First-principles data

An F atom (in C5HF6O2; bonded to C; one of 6 alike) of reacted hexafluoroacetylacetone (enol) (split into C5HF6O2 (on Si) and H (on O)) on SiO₂ (amorphous, dried, strained and exposed Si, free OH: 1.4/nm²) (coverage 0.69 × 10¹⁴ cm⁻²) was studied in r2SCAN ΔSCF on r2SCAN+rVV10 geometries (remark: its lab check passed, but had no case like this; one small patch, and a learned potential made the glass; the surface is metastable, as it has a lower form; other products may be lower), where its F 1s XPS binding energy referred to the vacuum level of the surface before adsorption and calibrated to a single measured peak equals 693.80 eV.

Within CCSD(T)//ωB97X-D3(BJ), the gas-phase dissociative electron attachment e⁻ + CMe → C + CH3⁻ (remark: not checked against measurements) is found to have a minimum energy thermochemically required for the reaction at 0 K of 3.56 eV.